Calculations on milotaite (PdSbSe) (r2SCAN structure) with r²SCAN yield a product ρλ of resistivity and mean free path (constant mean free path) of 25.9 ×10⁻¹⁶ Ω m².